First-principles data

| formula | symmetry | system | theory | remark | result |
|---|---|---|---|---|---|
| ZnHgSTe | P3m1 | neutral vacant Te site, 36-atom simulation cell, with respect to the elemental phases | DFT-r2SCAN | - | formation enthalpy 1.83 eV |
| Hf2ZrSe4Te2 | C2/m | sheet, 1 layer | r2SCAN+rVV10 | doubtful: the gap is so narrow that the bands may be crossed or inverted | calculated direct gap E_g,dir 0.169 eV |